First-principles data

MgZnGe2O6 [No. 146], ε_[11-20] = +1.2%, uniaxial by rigid-ion Morse (force field) => strain energy Es 1.352 meV atom⁻¹, uniaxial stress (tension positive) 3.629 GPa
Pt4GeSi3 [No. 26], +2% uniaxial deformation along [010], cell otherwise fixed by r2SCAN => strain energy Es 4.957 meV atom⁻¹, uniaxial stress (tension positive) 5.242 GPa
Hg5S2Se2Te [Imm2], +3% shear strain between [010] and [100] by Stillinger-Weber (force field) => strain energy Es 1.145 meV atom⁻¹, σ_shear 0.438 GPa
WS2, sheet, +2% biaxial strain in its plane by PBEsol => strain energy Es 12.36 meV atom⁻¹, avg. in-plane σ2D (tension > 0) 3.369 N/m
orthorhombic tridymite (silicon dioxide) [No. 20], ε_[010] = +4.5%, uniaxial by PBEsol => strain energy Es 6.249 meV atom⁻¹, uniaxial stress (tension positive) 3.160 GPa
Mg2SnSiO6 [R3], -1.5% uniaxial strain along [0001] by rigid-ion Morse (force field) => strain energy Es 1.659 meV atom⁻¹, uniaxial stress (tension positive) -3.461 GPa
GaTe (gallium(II) telluride), sheet, in-plane uniaxial ε = +4%, ⊥ shortest lattice translation, other dimensions kept constant by MACE-MPA-0+D3(BJ) (machine-learned potential) => strain energy Es 6.506 meV atom⁻¹, σ2D (uniaxial, tensile positive) 1.273 N/m
Ga3AlAs4 [Cm], -3% biaxial strain in the (010) plane by LDA (remark: doubtful) => strain energy Es 20.03 meV atom⁻¹
Na2ZnSiO4 (sodium zinc orthosilicate) [No. 7], under biaxial strain of +2.4% in the (001) plane, other dimensions fixed by MACE-MPA-0 (machine-learned potential) => strain energy Es 6.867 meV atom⁻¹, mean in-plane stress σ∥ (positive = tensile) 3.321 GPa
AgBiO2 [No. 166], (0001) plane strained biaxially by +1% by PET-MAD-S 1.6+D3(BJ) (machine-learned potential) => strain energy Es 1.345 meV atom⁻¹, mean in-plane stress σ∥ (positive = tensile) 1.175 GPa
WMo3S6Se2 [No. 25], [100]–[001] shear strain: +1.2% by GFN1-xTB (tight binding) (remark: doubtful: it relaxed to a cell whose proportions differ from the given one's by over 8%) => strain energy Es 0.491 meV atom⁻¹, σ_shear 0.725 GPa
WZ gallium(III) arsenide, (0001) plane strained biaxially by +1.5% by PBEsol+D3 => strain energy Es 5.229 meV atom⁻¹, mean in-plane stress σ∥ (positive = tensile) 2.422 GPa
rock-salt CaS [Fm-3m], +2% uniaxial strain along [001] by PBEsol (remark: doubtful: it includes the strain energy of another functional's geometry) => strain energy Es 7.743 meV atom⁻¹
fergusonite YNbO4 [C2/c], -2.4% uniaxial strain along [100], other dimensions held by PBEsol => strain energy Es 6.159 meV atom⁻¹, uniaxial stress (tension positive) -6.831 GPa
Ti3Ta2Al11 [No. 99], ε_[100] = +1.2%, uniaxial by EAM (force field) => strain energy Es -0.112 meV atom⁻¹, uniaxial stress (tension positive) -0.153 GPa
MgScGaO4 [No. 160], ε_[0001] = +4.5%, uniaxial by PBE => strain energy Es 11.63 meV atom⁻¹, uniaxial stress (tension positive) 7.365 GPa
Pb6O [No. 163], (0001) plane strained biaxially by -1% by PBE (remark: doubtful) => strain energy Es 0.403 meV atom⁻¹
HgZn3S3Te [Cm], +1.5% uniaxial strain along [001] by LDA (remark: doubtful: it includes the strain energy of another functional's geometry) => strain energy Es 2.156 meV atom⁻¹
CaCd2As2 [No. 164], under biaxial strain of +3% in the (0001) plane, other dimensions fixed by PBE => strain energy Es 15.80 meV atom⁻¹, mean in-plane stress σ∥ (positive = tensile) 3.375 GPa
GaAlAsBi [No. 25], ε_[001] = -1%, uniaxial by PBE => strain energy Es 0.503 meV atom⁻¹, uniaxial stress (tension positive) -0.538 GPa
Hf2ZrNbO8 [Amm2], +3% shear strain between [001] and [010] by LDA => strain energy Es 1.272 meV atom⁻¹, σ_shear 1.340 GPa
Mg3Cd3S5Se [No. 156], [1-100]–[11-20] shear strain: +2.25% by SevenNet-l3i5 (machine-learned potential) => strain energy Es 0.636 meV atom⁻¹, σ_shear 0.359 GPa
GeBiSbSe4, sheet, in-plane εxx = εyy = +1.2% by PBEsol => strain energy Es 1.956 meV atom⁻¹, avg. in-plane σ2D (tension > 0) 1.407 N/m
Mo2CoS4 [C2/m], +1.5% biaxial strain in the (001) plane by MACE-MPA-0 (machine-learned potential) => strain energy Es 3.698 meV atom⁻¹, mean in-plane stress σ∥ (positive = tensile) 2.461 GPa
Mg3ZnS3Se [No. 25], (001) plane strained biaxially by -3% by PET-MAD-S 1.6 (machine-learned potential) => strain energy Es 8.322 meV atom⁻¹, mean in-plane stress σ∥ (positive = tensile) -2.015 GPa
Nb6AlSb [No. 200], ε_[111] = +1%, uniaxial by PET-MAD-S 1.6 (machine-learned potential) => strain energy Es 0.787 meV atom⁻¹, uniaxial stress (tension positive) 1.458 GPa
rhombohedral BaTiO3 [R3m], -1% uniaxial strain along [0001] by rigid-ion Morse (force field) (remark: doubtful) => strain energy Es 1.249 meV atom⁻¹, uniaxial stress (tension positive) -3.130 GPa
TiPtAl2 [No. 225], +1% uniaxial deformation along [110], cell otherwise fixed by CHGNet 0.3.0 (machine-learned potential) => strain energy Es 0.979 meV atom⁻¹, uniaxial stress (tension positive) 1.999 GPa
W3MoS2Se6 [No. 6], ε_[010] = -1.5%, uniaxial by LDA => strain energy Es 2.866 meV atom⁻¹, uniaxial stress (tension positive) -3.267 GPa
In2GaAlSb4 [No. 25], (001) plane strained biaxially by +1% by SevenNet-l3i5 (machine-learned potential) => strain energy Es 1.042 meV atom⁻¹, mean in-plane stress σ∥ (positive = tensile) 0.502 GPa
Ba2TiSnO6 [No. 225], (001) plane strained biaxially by +1.6% by r2SCAN => strain energy Es 6.458 meV atom⁻¹, mean in-plane stress σ∥ (positive = tensile) 4.975 GPa
EuZn2Ge2 [No. 129], (110) plane strained biaxially by +4.5% by PET-OMat-S (machine-learned potential) => strain energy Es 26.18 meV atom⁻¹, mean in-plane stress σ∥ (positive = tensile) 4.306 GPa